1. bare rutile TiO2(110), ordered monolayer of the phosphonic acid C4H11O3P (R-PO(OH)2 → RPO3H* + H*, R = butyl, H* on a surface anion), 5.23 molecules per nm², 2 per cell: rev-vdW-DF2 (remark: sensitive to the slab's thickness; not every molecule is bonded to the surface; protons moved, so the layer isn't quite the equation's product) number of gauche torsions along the tails, Ng 0 per cell, mean molecule–substrate bond count 1 per molecule, mean molecule–substrate oxygen–titanium bond distance 2.07 Å
2. I(ads) on Ir(111) precovered with acac (C5H7O2) at 3.1 ligands/nm², 1.61 nm² cell, acac: acetylacetonate: rev-vdW-DF2 (remark: the layer has a lower arrangement that the search missed; the search may have missed a lower arrangement of the layer) net Bader charge of the adsorbate -0.10 e, ΔΦ (after minus before adsorption) 0.13 eV, upper end of the adsorbate's harmonic vibrational spectrum 109 cm-1
3. otherwise clean InP(110) surface, reaction CH3* + H* → CH4(g) (recombinative desorption) at two top atoms that face each other across a trough (In-CH3 and P-H), 1.47 nm² supercell: HSE06-D3(BJ)//r2SCAN+rVV10 (remark: r2SCAN+rVV10 missed its lab check on barriers) ΔE‡ 1.14 eV, reverse reaction barrier relative to the adsorbed product state 1.81 eV
4. amorphous SiO2 with 4.1 F/nm², etch step (*O)SiF3 + CF3(g) → *OCF3 + SiF3(g) (CF3• breaking the last Si-O back bond, from the O side; once the site has reacted with 1 HF), initial Si site coordination: 3 F at 1.56/1.56/1.57 Å + 1 O at 1.60 Å, A_cell = 1.45 nm²: r2SCAN+rVV10 (remark: not checked against measurements; includes a rearrangement after desorption; one patch of a glass that a learned potential made; one site of one small amorphous model; the surface is metastable, as it has a lower form) reaction energy of the product desorption step -0.16 eV